DFT results

Crystal & Space group & Case & Method & Remark & Result \\
\hline
anatase TiO$_2$ & I4$_1$/amd & point defect Vac$_{\mathrm{Ti}}$, total spin moment of 2 μB in the 0 charge state and 1 μB in the -1 charge state, with a metastable structure in the -1 charge state & DD-r²SCAN & one charge is never the lowest (negative U); from an extrapolated curve; such barriers missed their lab check, and real ones can be far lower & height of the crossing point above the initial-state minimum in the configuration coordinate diagram, electron capture at q = 0 0.01 eV; Marcus barrier for conduction-band electron capture by the 0 charge state 0.00 eV \\
cubic BN & - & H$_{\mathrm{i}}$–Be$_{\mathrm{B}}$ center, charge -1, spin 1/2, about C3v symmetry, nucleus: N with 3 B at 1.51 to 1.54 Å and 1 Be at 1.68 Å, 1.84 Å from the atom with the most spin, mean of 3 alike & HSE06 hybrid DFT & this charge is never the stable one & ¹⁴N A-tensor eigenvalue of smallest magnitude 24.0 MHz; principal component of A(¹⁴N) with the second-largest magnitude 24.1 MHz; A(¹⁴N) principal value (largest in magnitude) 34.3 MHz; core polarisation term of the ¹⁴N isotropic HFCC -2.65 MHz \\
wurtzite ZnO & P6$_3$mc & F$_{\mathrm{O}}$–Ag$_{\mathrm{Zn}}$ center, charge +1, spin 1/2, about Cs symmetry, nucleus: O with 3 Zn at 1.98 to 1.99 Å and 1 Ag at 2.14 Å, 2.14 Å from the atom with the most spin & HSE06 hybrid DFT & - & ¹⁷O isotropic hyperfine coupling constant -54.5 MHz; ¹⁷O dipolar hyperfine coupling T (A∥ = a$_{iso}$ + 2T) -39.0 MHz; electric quadrupole interaction constant eQV_zz/h of O-17 -4.32 MHz; asymmetry of the EFG tensor 0.04; net unpaired spin inside the atomic Voronoi polyhedron 0.234 electrons; net s-electron spin within the atom's projector augmented-wave sphere 0.008 electrons \\
fluorosilicate glass (SiOF) with 7% F (modelled as Si36F8O68) & - & reaction Si-O + H2S → Si-SH + H-O of one molecule with one Si-O bond, at one 1.62 Å bond picked as typical, with the attacked Si bonded to 4 O, and the leaving O to 2 Si at an angle of 142° to the bond & r²SCAN on r²SCAN+rVV10 geometries & the same calculation in r2SCAN+rVV10 missed its lab check on reaction energies; the glass is a bond-switching model & reaction energy ΔE referenced to the isolated molecule and the bare glass, negative if favorable 1.72 eV \\
H_i in the interface region of HfO$_2$ on In-terminated InAs(001) & - & 1.3 Å into the InAs from interface 1, the upper cation-terminated (001) face of InAs against HfO2, bonded to 1 O at charge +1, bonded to 1 O at charge -1 & TASK & one site in one model; one charge is only metastable; its depth differs with its charge; the same calculation in HSE06 missed its lab check & defect transition level (+1/0) above E$_V$ of InAs 2.48 eV \\
reaction CoCp(CO)2* → Co(CO)2* + (Cp)* on Co/Si-terminated CoSi(100) precovered with 14.1 Si per nm² & - & lateral cell area: 1.56 nm² & r²SCAN+rVV10//rev-vdW-DF2 & the same calculation in rev-vdW-DF2 missed its lab check on clean surfaces' barriers; the surface itself rearranges; the barrier may be too high, as the path starts above the reactants' lowest state; DFT didn't follow the whole path; the slab's lower magnetic state isn't used & E$_a$ from the adsorbed reactant 0.62 eV \\
Mo atom dissolved interstitially in amorphous Al$_2$SiO$_5$ & - & total charge +2, E$_F$ halfway between the band edges, sample mean over cells with the metal at each cell's lowest-energy site & DD-PBE0 on r²SCAN geometries & not checked against measurements; a learned potential made the glass & solution energy relative to an isolated Mo atom -3.97 eV \\
near-interface V_Ge in a SiO$_2$/Si$_{0.75}$Ge$_{0.25}$(110) stack (Si$_{0.75}$Ge$_{0.25}$ strained to the Si lattice) & - & z = 8.7 Å into Si$_{0.75}$Ge$_{0.25}$, with z = 0 at interface 1, site surrounded by 2 Ge and 2 Si nearest neighbours & TASK & one site in one model; one charge is only metastable; the same calculation in HSE06 missed its lab check & defect transition level (+2/+1) above E$_V$ of Si$_{0.75}$Ge$_{0.25}$ -0.59 eV; defect transition level (+1/0) above E$_V$ of Si$_{0.75}$Ge$_{0.25}$ -0.34 eV; defect transition level (-2/-3) above E$_V$ of Si$_{0.75}$Ge$_{0.25}$ 1.17 eV \\
amorphous phase of In-Ga-Zn-O with 1:2:1 cation stoichiometry & - & O atom (neighbours Ga at 1.85 Å (which has 4 O), Zn at 1.91 Å (4 O), In at 2.18 Å (6 O)), pristine structure from quench run 8, 1 eV line broadening, absolute energy scale set by the measured peak of ZnO & LAK with a full core hole on r²SCAN geometries & such values missed their lab check; a learned potential made the glass & E$_{onset}$ (O K-edge, σ = 0.25 Mb) 532.03 eV; center of gravity of the O K-edge absorption from 528 to 548 eV 538.13 eV; position of the 1st of 3 absorption peaks at the O K edge 534.5 eV; hν at the 2nd of 3 O K-edge absorption maxima 537.5 eV; O K-edge absorption peak energy (3rd of 3 peaks) 541.0 eV \\
bare CuO(111) & - & reaction CuCl2(NH3)* + 2 H* (on O) → Cu vacancy holding 2 H + CuCl2(NH3)(g) at a top Cu atom (originally bonded to 3 O), 1.39 nm² cell & HSE06-D3(BJ)//r²SCAN+rVV10 & not checked against measurements; a state may be metastable; another spin state is close in energy; r2SCAN+rVV10 distorts this crystal's cell & desorption energy of the volatile etch product 2.09 eV \\
amorphous HfO2 on amorphous SiO2 & - & O atom (bonded to 3 Hf at 2.00 to 2.29 Å; 2.4 Å from the defect's centre; 1.7 Å into the amorphous HfO2 from the interface) at interstitial H (charge -1; 0.4 Å into the amorphous SiO2 from the interface) in a stack & r²SCAN ΔSCF on HSE06 geometries & atoms' shifts narrowly missed their lab check; one small model of the interface; includes a wider rearrangement of the stack; not converged with the cell's size & oxygen 1s binding energy minus its average over the interior of the amorphous HfO$_2$ lacking the defect -0.78 eV \\
amorphous In-Ga-Zn oxide (In:Ga:Zn = 1:3:6) & - & Zn atom (bonded to 4 O; 3.91 Å from the defect) at interstitial H (charge -1; as H on metal; nearest metals Zn at 1.7 Å, Zn at 1.8 Å, Zn at 1.9 Å, Zn at 2.4 Å and Ga at 3.1 Å) & LAK on r²SCAN geometries & such values missed their lab check; a learned potential made the glass; usually not the lowest form at this charge; includes a lasting rearrangement of the glass & ⁶⁷Zn quadrupolar coupling constant C_Q -17.4 MHz \\
beta-Ga$_2$O$_3$ & C2/m & Li$_{\mathrm{Ga}}$–Hf$_{\mathrm{Ga}}$ center, charge +1, spin 1, on the Ga site with 4 O at a mean 1.84 Å and the Ga site with 6 O at a mean 2.00 Å, about C1 symmetry, nucleus: Ga with 6 O at 1.93 to 2.06 Å, 2.01 Å from the atom with the most spin & r²SCAN on HSE06 geometries & - & ⁶⁹Ga nuclear quadrupole coupling eQV_zz/h 11.3 MHz; net unpaired spin inside the atomic Voronoi polyhedron -0.008 electrons \\
C1 Mo2 & Pbcn & Na$_{\mathrm{i}}$ diffusion, cell edges ordered a < c < b & RPBE on r²SCAN geometries & not checked against measurements & energy barrier for migration parallel to [001] 0.72 eV; migration energy for three-dimensional diffusion 2.10 eV; dissolution energy of Na at the rate-limiting saddle point (reference: bulk sodium) 7.47 eV \\
amorphous indium gallium oxide with an atomic In:Ga ratio of 2:1 & - & O atom (bonded to 2 In and 1 Ga; 2.84 Å from the defect) at interstitial H (charge -1; as a hydroxyl; nearest metals In at 2.5 Å, In at 2.7 Å, In at 2.7 Å, In at 2.7 Å and In at 2.8 Å) & LAK on r²SCAN geometries & such values missed their lab check; a learned potential made the glass; metals trap two of the electrons, and in HSE06 such forms are almost never as stable as charge +1; includes a lasting rearrangement of the glass & ¹⁷O QCC (C_Q) 4.64 MHz \\
wurtzite Al$_{0.75}$Sc$_{0.25}$N with charge-compensating vacancies on 2.08% of cation sites and 2.08% of N sites & - & zero pressure, single Al$_{35}$Sc$_{12}$N$_{47}$ SQS realization, uniform (no nucleation or domain walls) switching through the layered hexagonal structure & HSE06 on r²SCAN+rVV10 geometries & not checked against measurements & transition-state energy for polarization switching, relative to the initial polar state 89.9 meV per formula unit \\
bilayer of a-HfO$_2$ on top of a-In$_2$O$_3$ & - & Hf atom (bonded to 6 O at 2.03 to 2.36 Å; 3.1 Å from the defect's centre; 0.5 Å into the amorphous HfO2 from the interface) at an O vacancy with added N (charge +4; spin moment 1 μB; 0.3 Å into the amorphous In2O3 from the interface) in a stack & PBEsol ΔSCF on HSE06 geometries & atoms' shifts narrowly missed their lab check; one small model of the interface; the mean of any spin-split line; includes a wider rearrangement of the stack; atoms move off their sites; the frozen core made Hf's shifts 21% too large in test molecules & XPS binding-energy shift of Hf 4f from the same atom's defect-free value 0.56 eV \\
interfacial Cl in the Ru(0001)/two-layer graphene coincidence supercell & - & a single solute atom per 0.82 nm², 13:16 in-plane cell ratio, misoriented by 13.9°, graphene strained -1%/-1% & RPBE+D4 & the same calculation in r2SCAN missed its lab check; an idealized interface, with no sites tried inside the graphene; its dispersion energy is unsure; its electronic state is unsure & Rice-Wang work-of-separation change ΔW$_{sep}$ per segregated atom ending up on the exposed graphene (positive if strengthening) -0.13 eV \\
surface-hydroxylated m-HfO$_2$($\bar{1}$11) (2.3 OH_t and 2.3 OH_br per nm²) & - & surface Hf atom (bonded to 6 O, and to O of the adsorbate; 1.8 Å below the adsorbate-free surface's top heavy atom) beside intact adsorbed tBuOH, adsorption density 0.76 nm⁻² & r²SCAN on r²SCAN+rVV10 geometries & - & ground-state partial charge on Hf from Bader analysis 2.68 e; QTAIM charge of Hf in the presence of the core hole, including the hole's charge 2.81 e \\
GaN (10$\bar{1}$0) surface, otherwise clean & - & reaction SiH2Cl2(g) + NH2* → NH(SiH2Cl)* + HCl(g) (exchange with a surface group; the two bonds swap partners) at a surface Ga atom, N-H at a neighbouring site, 1.32 nm² periodic surface cell & transition-state theory on rev-vdW-DF2//r²SCAN+rVV10 & not checked against measurements; a barrierless path may exist; a lower path may exist; the products lie above the transition state & common logarithm of the barrier-crossing frequency per free site, in s⁻¹, from the gas at 1 Torr and 700 °C 4.4; common logarithm of the barrier-crossing frequency per free site, in s⁻¹, from the gas at 1 Torr and 900 °C 4.0; common logarithm of the barrier-crossing frequency per free site, in s⁻¹, from the gas at 1 Torr and 1100 °C 3.8; log10 k (s⁻¹) for barrier crossing starting from an intermediate, 700 °C 7.0; log10 k (s⁻¹) for barrier crossing starting from an intermediate, 900 °C 8.3; log10 k (s⁻¹) for barrier crossing starting from an intermediate, 1100 °C 9.2 \\
the reaction BH2N(C(CH3)(NCH3))(CH3)* → BHN(C(CH3)(NCH3))(CH3)* + H* on Rh(111) & - & - & harmonic transition-state theory on RPBE//rev-vdW-DF2 & a lower, chelated state may have been missed & log10(k$_f$/s⁻¹) at 200 °C 12.1; log10(k$_f$/s⁻¹) at 300 °C 12.2; log10(k$_f$/s⁻¹) at 400 °C 12.3 \\
reaction Cu(P(CH3)3)(Cp)* → Cu(cyclo[CCHCHCHCH])(P(CH3)3)* + H* on Al-terminated θ-CuAl2(001) precovered with 21.9 Cu per nm² & - & lateral cell area: 1.83 nm² & r²SCAN+rVV10//rev-vdW-DF2 & the same calculation in rev-vdW-DF2 missed its lab check on clean surfaces' barriers; the layer has a lower arrangement that the search missed; the surface itself rearranges; the layer is metastable & transition-state energy relative to the gas-phase reactant -1.90 eV; transition-state energy relative to that on the clean surface, both referenced to the gas phase -1.11 eV \\
C1 Ta1 & Fm$\bar{3}$m & Ca in solid solution, chemical potentials bounded by the elemental phases or spontaneous vacancy formation, competing compounds not considered & RPBE on r²SCAN geometries & the same calculation in r2SCAN missed its lab check; this route is in doubt & activation energy for Ta-vacancy-mediated diffusion at equilibrium under Ta-rich conditions, referenced to the most stable site 7.86 eV; activation energy for Ta-vacancy-mediated diffusion at equilibrium under C-rich conditions, referenced to the most stable site 7.44 eV \\
clean ($\bar{1}$11) face of ZrO$_2$ in the monoclinic phase & - & surface Zr atom (bonded to 6 O, and to Cl of the adsorbate; 1.4 Å below the adsorbate-free surface's top heavy atom) beside intact adsorbed SiH2Cl2, adsorption density 0.75 nm⁻² & r²SCAN ΔSCF on r²SCAN+rVV10 geometries & its lab check passed, but had no case like this; its calibration, in a metal, may not carry over; at best metastable, as a reacted form is lower; less sure for a transition metal in a compound & Zr 3d5/2 core ionization energy (relative to the vacuum level of the surface with no adsorbate, calibrated using one experimental peak) 186.83 eV \\